First-principles data

Compound & Space group & Method & Electronic density of states at the Fermi level N(EF) [per eV per atom] \\
\hline
ZnCuFe₂ & #35 & r²SCAN & 0.39 \\
Zn₂CuMgBa₂ & #72 & r²SCAN & 0.69 \\
PtNi₅Ti₂ & #55 & r²SCAN & 0.18 \\
ZnBa₂SbTe₅ & #36 & r2SCAN+rVV10 & 0.22 \\
Fe2NiPt4Cu & P4mm & r²SCAN & 0.64 \\
Au₃Sr₂As & #69 & r²SCAN & 0.31 \\
Al₄Au₃La₂Sb & #115 & r²SCAN & 0.37 \\
Ir₂Ni₄Co₃ & #12 & r²SCAN & 0.76 \\
Y2AuZn & P4/mmm & r²SCAN & 0.58 \\
Zn₅Ni₂Sr₅ & #12 & r²SCAN & 0.69 \\
In₃CuPd₆ & #11 & r²SCAN & 0.31 \\
Rh₃NiSc₂ & #166 & r²SCAN & 0.70 \\
Ga₄Ag₅Mg₂ & #2 & r²SCAN & 0.25 \\
SnPd₆Ca & #187 & r²SCAN & 0.26 \\
PtIrCo₆ & #187 & r²SCAN & 0.79 \\
Pd5AuIn2 & Pbam & r²SCAN & 0.34 \\
Sn₄Zr₃Y₂ & #14 & r²SCAN & 0.65 \\
Mo₂NbTe₆ & #12 & r2SCAN+rVV10 & 0.058 \\
ScCuZnIn & F-43m & r²SCAN & 0.29 \\
SrMgAuSn2 & I-4m2 & r²SCAN & 0.22 \\
Al₄Ni₂Sc₅ & #55 & r²SCAN & 0.60 \\
AgCu₂Pd & #123 & r²SCAN & 0.26 \\
CaSc4Rh5 & P4/mmm & r²SCAN & 0.28 \\
Ca2Mg3Ir & P63/mmc & r²SCAN & 0.72 \\
AlMnRb₂Se₄ & #70 & r2SCAN+rVV10 & 0.28 \\
Sc₁₀B₂Cl₁₅ & #2 & r²SCAN & 0.35 \\
Ni₈Co & #139 & r²SCAN & 0.82 \\
ZnAu₂Mg₂ & #127 & r²SCAN & 0.30 \\
Hf₂InBa₃O₉ & #164 & r²SCAN & 0.50 \\
AuCa & #63 & r²SCAN & 0.63 \\
NbTiY₂Si₂ & #115 & r²SCAN & 0.52 \\
La2Ni4IrSb3 & P-4m2 & r²SCAN & 0.76 \\